| Crystal | Space group | Case | Theory | Remark | Energy of formation [eV/atom] |
|---|---|---|---|---|---|
| rhombohedral MgY2HfO6 | R-3 | - | HSE06 | - | -3.5 |
| GaAlN2 | Pmm2 | - | PET-OMAD-S (machine-learned potential) | - | -1.0 |
| orthorhombic Mg5BeNiS8 | Immm | - | PBEsol | - | -1.1 |
| monoclinic Ni3Cu2Al | C2/m | - | rSCAN | doubtful: it includes the strain energy of another functional's geometry | -0.2 |
| Al2TeSe | P-6m2 | - | r²SCAN+D3(BJ) | - | -0.6 |
| hexagonal Mo2Co3Al | P63/mmc | - | r2SCAN | - | 0.0 |
| triclinic C28H14I2N4 | P-1 | - | LDA | doubtful: it includes the strain energy of another functional's geometry | 0.1 |
| tetragonal CaSn2Cd3O6 | P4mm | - | PBEsol+D3(BJ) | doubtful: it includes the strain energy of another functional's geometry | -1.2 |
| triclinic C18H10Cl2O2Te2 | P-1 | - | MACE-MPA-0+D3(BJ) (machine-learned potential) | - | -0.1 |
| tetragonal Ni5Co2Sn | I4/mmm | - | WC | doubtful: it includes the strain energy of another functional's geometry | 0.0 |
| Ti2TaNi | P4/mmm | - | RPA@r²SCAN | - | -0.2 |
| trigonal HfZr3Ti3Al | P3m1 | - | PBEsol | - | -0.1 |
| TaAg | P4/nmm | - | PET-OMat-S (machine-learned potential) | - | 0.3 |
| trigonal HfNb3C2P2 | P3m1 | - | RPA@r²SCAN | - | -1.0 |
| monoclinic KNaZn3O4 | Cm | - | MACE-MPA-0 (machine-learned potential) | - | -1.5 |
| orthorhombic SnSi6C7 | Imm2 | - | AM05 | doubtful: it includes the strain energy of another functional's geometry | 0.0 |
| Rb4AgH5 | R-3m | - | HSE06 | - | 0.0 |
| trigonal Pt2NiCuAl6 | P3m1 | - | optB88-vdW | doubtful: it includes the strain energy of another functional's geometry | -0.7 |
| orthorhombic Co2AgNi2Al5 | Amm2 | - | r2SCAN | doubtful: it includes the strain energy of another functional's geometry | -0.4 |
| CaTiNb2O8 | I-4m2 | - | PBEsol | - | -2.7 |
| orthorhombic ReMoSe4 | Cmmm | - | LDA | doubtful: it includes the strain energy of another functional's geometry | 0.0 |
| rhombohedral ZrTeClI | R3m | - | r²SCAN+rVV10+SOC | - | -1.1 |
| Cd3MnTe4 | R3m | - | r2SCAN | - | -0.6 |
| rhombohedral Cd2AlIn3Se8 | R-3m | - | MACE-MPA-0+D3(BJ) (machine-learned potential) | - | -0.6 |
| W3S2 | I4/mmm | - | optB88-vdW | - | -0.1 |
| monoclinic MnFeB8 | P2/m | - | r2SCAN | - | -0.2 |
| tetragonal YGeTaO6 | P42nm | - | SevenNet-0 (machine-learned potential) | - | -2.6 |
| monoclinic Al3S4 | C2/m | - | PBEsol | - | -1.0 |
| orthorhombic MnFe2Sn3 | Cmmm | - | r2SCAN | - | 0.0 |
| rhombohedral BaScAl2O6 | R-3 | - | PBEsol | - | -2.9 |
| monoclinic C5H8S3 | C2/c | - | r²SCAN+D3(BJ) | - | -0.1 |
| monoclinic Ba2SrCaSe3S | C2/m | 50% unlike-species pairs, C2/m ordering | SevenNet-l3i5 (machine-learned potential) | - | -2.0 |